DFT results

Calculations on InHg [P-6m2, No. 187] with PBEsol+SOC yield a calculated E_gap of 0.0 eV. When InHg (R-3m) is measured, the band gap is 0 eV (a metal, no gap).

With HSE06@PBE, we obtain for rhombohedral SbI3 (+1% biaxial strain in the (0001) plane) a calculated E_gap of 2.6 eV. Experiment gives unstrained SbI3 (R-3) a band gap of 2.3 eV.

Calculations on Tl2CO3 [C2/m] (+4.5% biaxial strain in the (010) plane) with r2SCAN meta-GGA yield a calculated E_gap of 2.7 eV.

With HSE06@PBE, we obtain for GaIn3P2As2 [Amm2, No. 38] (at 0.5 GPa) a calculated E_gap of 0.8 eV.

With GW (G0W0@PBEsol), we obtain for AlB3N4 [Pm, No. 6] (-1% uniaxial strain along [100]) a calculated E_gap of 4.2 eV.

With DFT-LDA, we obtain for V2TiRuO8 [Imm2, No. 44] a calculated E_gap of 0.0 eV.

Calculations on cubic perovskite CsCdF3 [Pm-3m] with GW (G0W0@PBE) yield a calculated E_gap of 6.1 eV.

Calculations on a two-dimensional crystal of Bi2Te2Se (+1.5% biaxial strain in its plane) with DFT-LDA yield a calculated E_gap of 0.7 eV.

Calculations on Al3As2Sb [Imm2, No. 44] with DFT (PBEsol) yield a calculated E_gap of 1.0 eV.

With PW91, we obtain for GeSi3C3Sn [Pm] (+1.5% uniaxial strain along [001]) a calculated E_gap of 0.0 eV.

With DFT (PBEsol), we obtain for a two-dimensional crystal of NbAlAs2Cl2 (on the lattice of AlNbAs2Br2) a calculated E_gap of 0.5 eV.

With HSE03, we obtain for Hf2ZrTiO8 [C222] a calculated E_gap of 4.3 eV.

With revPBE, we obtain for SnO [Fm-3m, No. 225] a calculated E_gap of 0.0 eV. When SnO (P4/nmm) is measured, the band gap is 0.7 eV (indirect, optical absorption).

With HSE06@PBE, we obtain for Y3SiN4Br [P-43m, No. 215] a calculated E_gap of 3.1 eV.

Calculations on Zn3Na2Te4 [P-43m, No. 215] (+1% biaxial strain in the (111) plane, other dimensions held) with HSE06@PBE yield a calculated E_gap of 1.8 eV.

With DFT (PBEsol), we obtain for NiCoSi4 [C2/m, No. 12] (+4.5% shear strain between [010] and [001]) a calculated E_gap of 0.0 eV.